Computed values

## B₂Mg₃O₆ [Pnnm]
r2SCAN results
constant-volume specific heat (Cv, 298 K): 0.897 J g⁻¹ K⁻¹

## AgBaLaO₃ [P2₁/m]
r2SCAN results
square root of the a-axis mean-square displacement of La at 298 K: 0.101 Å
La rms displacement from equilibrium along b, ⟨u_b²⟩^(1/2), at 298 K: 0.085 Å
root mean square atomic displacement (La, ∥ c, 298 K): 0.092 Å
square root of the a-axis mean-square displacement of O at 298 K: 0.124 Å
O rms displacement from equilibrium along b, ⟨u_b²⟩^(1/2), at 298 K: 0.111 Å
root mean square atomic displacement (O, ∥ c, 298 K): 0.109 Å

## MnFeSi2O6 [C2/c]
r2SCAN+U results
remark: without LO-TO splitting
highest Γ-point phonon frequency: 1035 cm⁻¹

## BSi₂Ti₆ [P6̄2m]
r2SCAN results
remark: without LO-TO splitting
highest Γ-point phonon frequency: 602 cm⁻¹

## ordered In₀.₂Ga₀.₈Sb [R3m], at 300 K
r2SCAN+rVV10 results
third-order anharmonic force in classically sampled thermal configurations as a percent of the harmonic force: 17
percent of heat-carrying phonon scattering due to four-phonon processes: 21
percentage of lattice thermal conductivity from wave-like tunnelling: 1

## V3S4 [C2/m], at 600 K
r2SCAN results
lattice thermal conductivity (k_L): 5.7 W/m-K
lattice thermal conductivity without isotope scattering: 5.7 W/m-K
lattice thermal conductivity of a polycrystal with 100 nm grains: 4.2 W/m-K
lattice thermal diffusivity: 2.4 mm²/s
isochoric heat capacity Cv: 2.41 MJ/(m³ K)
specific-heat-weighted anharmonic phonon linewidth in percent of frequency: 1.6

## MnZrNbO6 [P42nm]
r2SCAN+U results
remark: has imaginary modes
most negative phonon frequency: -72 cm⁻¹
highest phonon frequency ω_max: 786 cm⁻¹

## AsHgK [P6₃/mmc], free carriers (electrons)
HSE06 + spin-orbit coupling results
thermopower at 900 K for a doping level of 1e+18 cm⁻³: -103 μV K⁻¹
thermopower at 900 K for a doping level of 1e+19 cm⁻³: -125 μV K⁻¹
thermopower at 900 K for a doping level of 1e+20 cm⁻³: -108 μV K⁻¹

## HfTeO5 [C2/c]
r2SCAN results
hafnium phonon band centre: 160 cm⁻¹
tellurium phonon band centre: 280 cm⁻¹
oxygen phonon band centre: 465 cm⁻¹

## NbO₂₄P₆V₃ [P1]
HSE06 results
high-frequency relative permittivity: 3.78
refr. index: 1.94
double refraction: 0.077
reflectivity below the band gap: 0.103
high-frequency polarizability α_∞: 51.3 Å³ per formula unit

## Ba₂O₁₀Ta₂Te [Pbca], at 600 K
r2SCAN results
50% thermal conductivity accumulation frequency: 43 cm⁻¹
90% thermal conductivity accumulation frequency: 228 cm⁻¹

## chalcopyrite AlCuSe₂
r2SCAN results
thermal expansion coefficient along the a axis at 300 K: 10.5 ppm/K
b-axis CTE at 300 K: 10.5 ppm/K
α_c(300 K): 5.4 ppm/K

## CCaO₃-IIIb
r2SCAN results
Froehlich coupling parameter of the electron polaron: 6.20
hole Fröhlich coupling constant: 7.65
effective LO phonon energy ħω_LO: 58 meV

## O₉Sc₂Se₃ [P6₃/m]
r2SCAN results
ΔE_hull: 0.0 meV atom⁻¹
cohesive energy E_c: 4.88 eV/atom
theoretical density: 3.51 g cm⁻³

## CsAlO2 [Fd-3m]
r2SCAN results
constant-volume specific heat (Cv, 298 K): 0.397 J g⁻¹ K⁻¹

## N₂WZn [P6₃/mmc]
r2SCAN results
cell volume per atom: 10 A^3/atom

## SrAl2O4 [C2]
r2SCAN results
remark: signs depend on the cell's orientation
piezoelectric stress coefficient e14: -0.01 C/m²
piezoelectric stress coefficient e16: -0.60 C/m²
piezoelectric stress coefficient e21: -0.28 C/m²
piezoelectric stress coefficient e22: -0.94 C/m²
piezoelectric stress coefficient e23: -0.01 C/m²
piezoelectric stress coefficient e25: -0.12 C/m²

## CaGeLi₂O₄ [I4̄2m]
r2SCAN results
lithium phonon band centre: 443 cm⁻¹
calcium phonon band centre: 205 cm⁻¹
germanium phonon band centre: 300 cm⁻¹
oxygen phonon band centre: 441 cm⁻¹

## F₆FeIn [R3̄]
r2SCAN+U and HSE06 results
high-frequency relative permittivity: 2.33
lattice contribution to the permittivity ε_latt: 4.47
refr. index: 1.53
double refraction: 0.019
reflectivity below the band gap: 0.043
high-frequency polarizability α_∞: 7.97 Å³ per formula unit

## PtGe2Te2Se2 [C2/m]
HSE06 + spin-orbit coupling results
undoped electrical conductivity over relaxation time along the best-conducting direction at 300 K: 0.0011 ×10¹⁸ per Ω m s
undoped electrical conductivity over relaxation time along the best-conducting direction at 600 K: 0.14 ×10¹⁸ per Ω m s
undoped electrical conductivity over relaxation time along the best-conducting direction at 900 K: 0.95 ×10¹⁸ per Ω m s
second-highest principal conductivity over scattering time at 300 K without doping: 0.00080 ×10¹⁸ per Ω m s
second-highest principal conductivity over scattering time at 600 K without doping: 0.10 ×10¹⁸ per Ω m s
second-highest principal conductivity over scattering time at 900 K without doping: 0.75 ×10¹⁸ per Ω m s

## AlO₄Ta [I4₁md], at 300 K
r2SCAN results
50% thermal conductivity accumulation frequency: 75 cm⁻¹
90% thermal conductivity accumulation frequency: 237 cm⁻¹

## AlF₄H₄N [P4₂/mbc]
r2SCAN+rVV10 results
nitrogen phonon band centre: 633 cm⁻¹
hydrogen phonon band centre: 1769 cm⁻¹
aluminum phonon band centre: 468 cm⁻¹
fluorine phonon band centre: 328 cm⁻¹

## Al₂GeN₄Zn [I4̄2m], at 300 K
r2SCAN results
median phonon MFP for thermal transport: 330 nm
median group speed of heat-conducting phonon modes: 5.0 km s⁻¹
median relaxation time τ of the heat carriers: 65 ps

## AsFeO₄ [P1̄]
r2SCAN+U results
iron phonon band centre: 264 cm⁻¹
arsenic phonon band centre: 325 cm⁻¹
oxygen phonon band centre: 467 cm⁻¹